Computed values

1. triclinic C7H15BF3N3O3S [#2]: r²SCAN + SOC VB spin splitting 0.00 meV, α (VB spin splitting) 0.00 eV Å, conduction-band spin splitting 0.00 meV, spin-splitting parameter α of the conduction band 0.00 eV Å
2. tetragonal K7O2BrCl2 [#139]: r²SCAN + SOC VB spin splitting 0.00 meV, α (VB spin splitting) 0.00 eV Å, conduction-band spin splitting 0.00 meV, spin-splitting parameter α of the conduction band 0.00 eV Å
3. MgZrN2 [Pnma]: r²SCAN + SOC VB spin splitting 0.00 meV, α (VB spin splitting) 0.00 eV Å, conduction-band spin splitting 0.00 meV, spin-splitting parameter α of the conduction band 0.00 eV Å
4. RbNa2BiF6 [R3]: r²SCAN + SOC VB spin splitting 2 meV, conduction-band spin splitting 29 meV, spin-splitting parameter α of the conduction band 0.17 eV Å
5. orthorhombic K2CdBrCl3 [#71]: r²SCAN + SOC VB spin splitting 0.00 meV, α (VB spin splitting) 0.00 eV Å, conduction-band spin splitting 0.00 meV, spin-splitting parameter α of the conduction band 0.00 eV Å
6. triclinic C18H14BrNO2 [#2]: r²SCAN + SOC VB spin splitting 0.00 meV, α (VB spin splitting) 0.00 eV Å, conduction-band spin splitting 0.00 meV, spin-splitting parameter α of the conduction band 0.00 eV Å
7. monoclinic BaLa2TeO7 [#14]: r²SCAN + SOC VB spin splitting 0.00 meV, α (VB spin splitting) 0.00 eV Å, conduction-band spin splitting 0.00 meV, spin-splitting parameter α of the conduction band 0.00 eV Å
8. monoclinic Cs2RbSn2F7 [#12]: r²SCAN + SOC VB spin splitting 0.00 meV, α (VB spin splitting) 0.00 eV Å, conduction-band spin splitting 0.00 meV, spin-splitting parameter α of the conduction band 0.00 eV Å